We ran AM05 on the (010) face of ordered Ga0.75Al0.25As (space group Cm) (8.2 Å film) (remark: doubtful: it includes the strain energy of another functional's geometry) and found that its surface energy σ is 0.7 J m-2. We ran LDA on the (0001) face of hexagonal niobium disilicide (8.8 Å film) (remark: doubtful: it includes the strain energy of another functional's geometry) and found that its surface energy σ is 2.6 J m-2. When the (11-20) surface of Si3C (space group R3m) (6.6 Å film) is calculated with WC, the surface energy σ is 1.2 J m-2. When the (11-20) face of HfNbCN (space group R3m) (9.6 Å film) is calculated with PBE, the surface energy σ is 2.8 J m-2.